{"formula": "step from cyclo[C(CH2)CCCHCH(O)]* and O* (initial state) to cyclo[C(CH)CCCHCH(O)]* and OH* (final state) on the Ir(100) facet", "xc": "harmonic transition-state theory on r2SCAN+rVV10//rev-vdW-DF2", "remark": "the same calculation in rev-vdW-DF2 missed its lab check on barriers", "lg(k_f/s⁻¹) at 200 °C, site-normalised, unit coverages": 1.2, "lg(k_f/s⁻¹) at 300 °C, site-normalised, unit coverages": 3.2, "lg(k_f/s⁻¹) at 400 °C, site-normalised, unit coverages": 4.6, "base-10 logarithm of the per-site reverse rate constant in s⁻¹ at 300 °C and unit coverages": 4.4}
{"formula": "dissociation of adsorbed Rh(C2H4)2 into adsorbed Rh(C2H4) and C2H4 on the Al/Rh-terminated RhAl(110) surface bearing 5.9 AlCl per nm²", "case": "slab cell with a surface area of 1.01 nm²", "xc": "harmonic transition-state theory on optB88-vdW//rev-vdW-DF2", "remark": "the same calculation in rev-vdW-DF2 missed its lab check on clean surfaces' barriers; the barrier may be too high, as the path starts above the reactants' lowest state; the layer rearranges into a higher form than its reference, and a lower one may exist; the barrier may be too low, as DFT didn't follow the whole path", "log₁₀ of the forward rate constant k_f (s⁻¹) at 200 °C": -14.2, "log₁₀ of the forward rate constant k_f (s⁻¹) at 300 °C": -9.4, "log₁₀ of the forward rate constant k_f (s⁻¹) at 400 °C": -6.0}
{"formula": "(CH3)2NNH2* dissociation to CH3N(CH2)NH2* and H* on the PhEt-covered Ru(0001) surface (1.3 PhEt/nm²)", "case": "1.59 nm² cell, PhEt: ethylbenzene", "xc": "harmonic transition-state theory on rev-vdW-DF2", "remark": "this method missed its lab check on clean surfaces' barriers; may be too fast, as any rise to the separated fragments isn't counted", "log₁₀ of the forward rate constant k_f (s⁻¹) at 200 °C": 6.3, "log₁₀ of the forward rate constant k_f (s⁻¹) at 300 °C": 7.4, "log₁₀ of the forward rate constant k_f (s⁻¹) at 400 °C": 8.2}
{"formula": "reaction Pt(MeCp)(CH3)* → Pt(CH3)* + (MeCp)* on Pt(111)", "xc": "harmonic transition-state theory on optB88-vdW//rev-vdW-DF2", "remark": "the same calculation in rev-vdW-DF2 missed its lab check on barriers; an adsorbate's ring lies on the surface, and has nearly left its metal", "log₁₀ of the forward rate constant k_f (s⁻¹) at 200 °C": 8.1, "log₁₀ of the forward rate constant k_f (s⁻¹) at 300 °C": 9.0, "log₁₀ of the forward rate constant k_f (s⁻¹) at 400 °C": 9.7}
{"formula": "reaction Rh(EtCp)(chd)* → Rh(cyclo[CH2CHCHCHCHCH])(EtCp)* + H* on Rh(111) precovered with 10.2 H per nm²", "case": "1.57 nm² cell, chd: 1,3-cyclohexadiene", "xc": "harmonic transition-state theory on RPBE//rev-vdW-DF2", "remark": "may be too fast, as any rise to the separated fragments isn't counted; the reactant is unbound in this method, so this means little", "log₁₀ of the forward rate constant k_f (s⁻¹) at 200 °C": 5.0, "log₁₀ of the forward rate constant k_f (s⁻¹) at 300 °C": 6.4, "log₁₀ of the forward rate constant k_f (s⁻¹) at 400 °C": 7.4}
{"formula": "reaction Al(CH3)* → Al* + CH3* on Al-terminated Al3Ti(110) precovered with 10.7 C per nm²", "case": "slab cell with a surface area of 1.4 nm²", "xc": "harmonic transition-state theory on optB88-vdW//rev-vdW-DF2", "remark": "the same calculation in rev-vdW-DF2 missed its lab check on clean surfaces' barriers; the surface itself rearranges; the layer has a lower arrangement that the search missed; the saddle has no imaginary mode on a rigid slab; may include a further rebuilding of the surface", "log₁₀ of the forward rate constant k_f (s⁻¹) at 200 °C": 4.6, "log₁₀ of the forward rate constant k_f (s⁻¹) at 300 °C": 5.9, "log₁₀ of the forward rate constant k_f (s⁻¹) at 400 °C": 6.8}
{"formula": "dissociation of adsorbed Mo(CH2CHCHCH2)3 into adsorbed Mo(CH2CHCHCH2)2(CH2CHCHCH) and H on O-precovered Mo(110) (11.4 O atoms per nm²)", "case": "slab cell with a surface area of 1.75 nm²", "xc": "harmonic transition-state theory on r2SCAN+rVV10//rev-vdW-DF2", "remark": "the same calculation in rev-vdW-DF2 missed its lab check on clean surfaces' barriers; the layer has a lower arrangement that the search missed; a lower path may have been missed; may be too fast, as any rise to the separated fragments isn't counted", "log₁₀ of the forward rate constant k_f (s⁻¹) at 200 °C": 7.2, "log₁₀ of the forward rate constant k_f (s⁻¹) at 300 °C": 8.2, "log₁₀ of the forward rate constant k_f (s⁻¹) at 400 °C": 9.0}
{"formula": "reaction ZrCp2Cl2* → ZrCpCl2* + (Cp)* on Si-terminated ZrSi2(021) (axes c < a < b)", "xc": "harmonic transition-state theory on rev-vdW-DF2", "remark": "this method missed its lab check on barriers; the barrier may be far too high, as the path may not begin at the reactant's lowest pose; the saddle is mainly another motion than the bond's breaking", "log₁₀ of the forward rate constant k_f (s⁻¹) at 200 °C": 3.1, "log₁₀ of the forward rate constant k_f (s⁻¹) at 300 °C": 4.8, "log₁₀ of the forward rate constant k_f (s⁻¹) at 400 °C": 6.0, "base-10 logarithm of the per-site reverse rate constant in s⁻¹ at 300 °C and unit coverages": -3.8, "log10 γ at 300 °C, γ = reaction probability per gas-surface collision": -4.2}
{"formula": "reaction Ni(CH3N(CH3)CH2C(CH3)O)(dmap)* → Ni(dmap)* + CH3N(CH3)CH2C(CH3)O* on Ni/Si-terminated NiSi(010) (axes b < a < c)", "case": "dmap: 1-dimethylamino-2-propoxide", "xc": "harmonic transition-state theory on RPBE//rev-vdW-DF2", "remark": "the saddle has no imaginary mode on a rigid slab; the surface itself rearranges; may include a sideways shift of the top layer, which this method favours; an earlier saddle may be higher", "log₁₀ of the forward rate constant k_f (s⁻¹) at 200 °C": 13.0, "log₁₀ of the forward rate constant k_f (s⁻¹) at 300 °C": 13.1, "log₁₀ of the forward rate constant k_f (s⁻¹) at 400 °C": 13.1}
{"formula": "Si2H6* + I* → SiH3SiH2* + HI* step on Si-terminated Mo3Si(110) bearing an I precoverage of 5.9 atoms per nm²", "case": "slab cell with a surface area of 1.35 nm²", "xc": "harmonic transition-state theory on RPBE//rev-vdW-DF2", "remark": "it may split as it lands; the barrier may be too high, as the path starts above the reactants' lowest state; the layer rearranges into a higher form than its reference, and a lower one may exist", "lg(k_f/s⁻¹) at 200 °C, site-normalised, unit coverages": -9.6, "lg(k_f/s⁻¹) at 300 °C, site-normalised, unit coverages": -6.0, "lg(k_f/s⁻¹) at 400 °C, site-normalised, unit coverages": -3.5}
{"formula": "SiH2Cl2* → SiH2Cl* + Cl* on Si-terminated TaSi2(10-12) with 9.2 Cl nm⁻² preadsorbed", "case": "slab cell with a surface area of 1.53 nm²", "xc": "harmonic transition-state theory on rev-vdW-DF2", "remark": "this method missed its lab check on clean surfaces' barriers; the surface itself rearranges; the layer rearranges into a lower form than its reference; it may split as it lands; the layer has a lower arrangement that the search missed; counts from the reactant's rearranged layer; the top may be too high, as its layer is in a higher form than the reactant's; may include a further rebuilding of the surface; the layer is metastable; only an estimate, as no saddle converged", "log₁₀ of the forward rate constant k_f (s⁻¹) at 200 °C": -18.5, "log₁₀ of the forward rate constant k_f (s⁻¹) at 300 °C": -13.5, "log₁₀ of the forward rate constant k_f (s⁻¹) at 400 °C": -10.0}
{"formula": "the reaction Ni(tmeda)Cl2* → Ni(CH3N(CH3)CH2CHN(CH3)CH3)Cl2* + H* on Al/Ni-terminated NiAl(110) precovered with 7.3 CH3 per nm²", "case": "1.64 nm² cell, tmeda: tetramethylethylenediamine", "xc": "harmonic transition-state theory on r2SCAN+rVV10//rev-vdW-DF2", "remark": "the same calculation in rev-vdW-DF2 missed its lab check on clean surfaces' barriers; may be too fast, as any rise to the separated fragments isn't counted; may be bound too weakly, as this method favours another spin", "log₁₀ of the forward rate constant k_f (s⁻¹) at 200 °C": -18.9, "log₁₀ of the forward rate constant k_f (s⁻¹) at 300 °C": -13.2, "log₁₀ of the forward rate constant k_f (s⁻¹) at 400 °C": -9.2, "common logarithm of the reaction probability per surface collision from the gas phase at 300 °C, layer blocking not included": -22.1}
{"formula": "SiI2N(CH3)2* → N(CH3)2* + SiI2* on the Si-terminated HfSi(210) surface (b < c < a)", "xc": "harmonic transition-state theory on optB88-vdW//rev-vdW-DF2", "remark": "the same calculation in rev-vdW-DF2 missed its lab check on barriers; only an estimate, as no saddle converged", "log₁₀ of the forward rate constant k_f (s⁻¹) at 200 °C": 9.2, "log₁₀ of the forward rate constant k_f (s⁻¹) at 300 °C": 9.7, "log₁₀ of the forward rate constant k_f (s⁻¹) at 400 °C": 10.1, "base-10 logarithm of the per-site reverse rate constant in s⁻¹ at 300 °C and unit coverages": 10.5}
{"formula": "the reaction Al(CH3CH(CH2)CH3)3I* + Cu* → Al(CH3CH(CH2)CH3)2I* + Cu(CH3CH(CH2)CH3)* on Al/Cu-terminated θ-CuAl2(101)", "xc": "harmonic transition-state theory on RPBE//rev-vdW-DF2", "lg(k_f/s⁻¹) at 200 °C, site-normalised, unit coverages": 2.3, "lg(k_f/s⁻¹) at 300 °C, site-normalised, unit coverages": 4.1, "lg(k_f/s⁻¹) at 400 °C, site-normalised, unit coverages": 5.3}
{"formula": "reaction CuCl* + Si(CH3)3* → Cu* + SiCl(CH3)3* on Cu(111)", "xc": "harmonic transition-state theory on rev-vdW-DF2", "remark": "this method missed its lab check on barriers; the path's real top is probably higher; only an estimate, as no saddle converged", "lg(k_f/s⁻¹) at 200 °C, site-normalised, unit coverages": -5.1, "lg(k_f/s⁻¹) at 300 °C, site-normalised, unit coverages": -2.1, "lg(k_f/s⁻¹) at 400 °C, site-normalised, unit coverages": 0.0, "base-10 logarithm of the per-site reverse rate constant in s⁻¹ at 300 °C and unit coverages": -0.8}
{"formula": "surface reaction CCHCHCC* → CHCHC* + C2* on η2 CuAl(001) (Al/Cu termination, b < c < a setting)", "xc": "harmonic transition-state theory on RPBE//rev-vdW-DF2", "log₁₀ of the forward rate constant k_f (s⁻¹) at 200 °C": -8.8, "log₁₀ of the forward rate constant k_f (s⁻¹) at 300 °C": -5.1, "log₁₀ of the forward rate constant k_f (s⁻¹) at 400 °C": -2.5, "base-10 logarithm of the per-site reverse rate constant in s⁻¹ at 300 °C and unit coverages": 6.7}
{"formula": "Si2H6* → SiH3SiH2* + H* on CoSi2(111), Si-terminated, 3.4 acac nm⁻² precoverage", "case": "1.49 nm² cell, acac: acetylacetonate", "xc": "harmonic transition-state theory on optB88-vdW//rev-vdW-DF2", "remark": "the same calculation in rev-vdW-DF2 missed its lab check on clean surfaces' barriers; the layer has a lower arrangement that the search missed; the surface itself rearranges; the layer rearranges into a higher form than its reference, and a lower one may exist", "log₁₀ of the forward rate constant k_f (s⁻¹) at 200 °C": -5.8, "log₁₀ of the forward rate constant k_f (s⁻¹) at 300 °C": -3.0, "log₁₀ of the forward rate constant k_f (s⁻¹) at 400 °C": -1.0, "common logarithm of the reaction probability per surface collision from the gas phase at 300 °C, layer blocking not included": -14.8}
{"formula": "CH2NH2* → CH2* + NH2* on aluminum-terminated D0₂₃-phase ZrAl3(110)", "xc": "harmonic transition-state theory on optB88-vdW//rev-vdW-DF2", "remark": "the same calculation in rev-vdW-DF2 missed its lab check on barriers", "log₁₀ of the forward rate constant k_f (s⁻¹) at 200 °C": -0.5, "log₁₀ of the forward rate constant k_f (s⁻¹) at 300 °C": 2.1, "log₁₀ of the forward rate constant k_f (s⁻¹) at 400 °C": 4.0, "base-10 logarithm of the per-site reverse rate constant in s⁻¹ at 300 °C and unit coverages": -9.9}
{"formula": "the reaction ScCp3* → Sc(cyclo[CCHCHCHCH])Cp2* + H* on Al/Sc-terminated Al3Sc(111) precovered with 3.4 C2H5 per nm²", "case": "2.03 nm² cell", "xc": "harmonic transition-state theory on RPBE//rev-vdW-DF2", "remark": "the layer rearranges into a higher form than its reference, and a lower one may exist; the surface itself rearranges; may be too fast, as any rise to the separated fragments isn't counted; the reactant is unbound in this method, so this means little", "log₁₀ of the forward rate constant k_f (s⁻¹) at 200 °C": 0.4, "log₁₀ of the forward rate constant k_f (s⁻¹) at 300 °C": 2.6, "log₁₀ of the forward rate constant k_f (s⁻¹) at 400 °C": 4.2}
{"formula": "elementary step AlH(CH3)2Cl* + NiCl* → Al(CH3)2Cl* + NiHCl* on Al-terminated Ni2Al3(10-11)", "xc": "harmonic transition-state theory on RPBE//rev-vdW-DF2", "remark": "no saddle was found on the path", "lg(k_f/s⁻¹) at 200 °C, site-normalised, unit coverages": 7.3, "lg(k_f/s⁻¹) at 300 °C, site-normalised, unit coverages": 8.3, "lg(k_f/s⁻¹) at 400 °C, site-normalised, unit coverages": 9.1, "base-10 logarithm of the per-site reverse rate constant in s⁻¹ at 300 °C and unit coverages": 10.4}
{"formula": "reaction Hf(cyclo[CCHCHCHCH])Cp(NH)Cl* → Hf(cyclo[CCHCHCHCH])Cp(NH)* + Cl* on Hf/N-terminated HfN(100)", "xc": "harmonic transition-state theory on RPBE//rev-vdW-DF2", "log₁₀ of the forward rate constant k_f (s⁻¹) at 200 °C": 2.2, "log₁₀ of the forward rate constant k_f (s⁻¹) at 300 °C": 3.9, "log₁₀ of the forward rate constant k_f (s⁻¹) at 400 °C": 5.1, "base-10 logarithm of the per-site reverse rate constant in s⁻¹ at 300 °C and unit coverages": 0.3}
{"formula": "surface dissociation step SiH2N(CH3)2* + * → SiHN(CH3)2* + H* on Si/Ti-terminated Ti5Si3(0001)", "xc": "harmonic transition-state theory on RPBE//rev-vdW-DF2", "remark": "the program warned about an electronic state", "log₁₀ of the forward rate constant k_f (s⁻¹) at 200 °C": 7.1, "log₁₀ of the forward rate constant k_f (s⁻¹) at 300 °C": 8.2, "log₁₀ of the forward rate constant k_f (s⁻¹) at 400 °C": 8.9, "base-10 logarithm of the per-site reverse rate constant in s⁻¹ at 300 °C and unit coverages": 2.4}
{"formula": "decomposition of surface-bound SiH3Cl to surface-bound SiH3 and Cl on Si-terminated PtSi(011) (b < a < c) bearing an Pt precoverage of 17.7 per nm²", "case": "slab cell with a surface area of 1.58 nm²", "xc": "harmonic transition-state theory on RPBE//rev-vdW-DF2", "remark": "an adsorbed state may be short-lived; it may split as it lands; the path may rise further; only an estimate, as no saddle converged; further bonds break past the saddle; the reactant is unbound in this method, so this means little", "log₁₀ of the forward rate constant k_f (s⁻¹) at 200 °C": 11.3, "log₁₀ of the forward rate constant k_f (s⁻¹) at 300 °C": 11.5, "log₁₀ of the forward rate constant k_f (s⁻¹) at 400 °C": 11.5}
{"formula": "reaction Al(EtCp)Cl* → Al(EtCp)* + Cl* on Al/Ir-terminated IrAl(110)", "xc": "harmonic transition-state theory on r2SCAN+rVV10//rev-vdW-DF2", "remark": "the same calculation in rev-vdW-DF2 missed its lab check on barriers; an adsorbate's ring lies on the surface, and has nearly left its metal", "log₁₀ of the forward rate constant k_f (s⁻¹) at 200 °C": -2.1, "log₁₀ of the forward rate constant k_f (s⁻¹) at 300 °C": 0.4, "log₁₀ of the forward rate constant k_f (s⁻¹) at 400 °C": 2.1}